| compound | symmetry | case | functional | minimum Co–Ge interatomic distance in charge state 0 [Å] | Δr(Co) from the lattice site, q = 0 [Å] | minimum Co–Ge interatomic distance in charge state -1 [Å] | Δr(Co) from the lattice site, q = -1 [Å] | minimum Co–Ge interatomic distance in charge state -2 [Å] | Δr(Co) from the lattice site, q = -2 [Å] |
|---|---|---|---|---|---|---|---|---|---|
| diamond-cubic germanium | Fd-3m | cobalt on a lattice site | DD-RSH-CAM | 2.44 | 0.04 | 2.41 | 0.06 | 2.41 | 0.02 |